DFT-r2SCAN gives NbTi₂Sb (space group P4₂/mmc) a shear modulus of 49 GPa and a Young's modulus of 131 GPa. r²SCAN+D4 gives Bi₂Po₂S (space group R3̄m) a shear modulus of 17 GPa and a Young's modulus of 42 GPa. r²SCAN+rVV10 predicts that AlSiNSeF₂ (space group Cc) has an atomic volume of 15 Å3/atom. DFT-r2SCAN predicts that the (213̄0) facet of HgPtCs₂ (space group P3̄m1) has an E_vac − EF of 1.9 eV. r²SCAN+rVV10 gives TiRu2P3 (space group C2/m) a formation enthalpy of -0.7 eV atom⁻¹. r²SCAN+rVV10 predicts that Cu₂Ge₂MoTe₅ (space group P1̄) has a formation enthalpy of 0.0 eV atom⁻¹. DFT-r2SCAN predicts that OsInO₄ (space group I4₁md) has a shear modulus of 68 GPa and a Young's modulus of 183 GPa. DFT-r2SCAN predicts that TbCr3Te3 (space group P-3m1) (remark: 4f moments left out; the magnetic order is undecided) has a net magnetic moment μ of 0.6 μ_B/atom. DFT-r2SCAN gives Dy2PdGeO6 (space group P21/c) a formation enthalpy of -2.6 eV atom⁻¹. r²SCAN+rVV10 predicts that PtSnO (space group R-3m) has a calculated bandgap energy of 0.8 eV. DFT-r2SCAN predicts that RuCu₂O₃ (space group C2/m) has a net magnetic moment μ of 0.3 μ_B/atom. DFT-r2SCAN gives InLaO₃ (space group Pnma) a formation enthalpy of -2.8 eV atom⁻¹.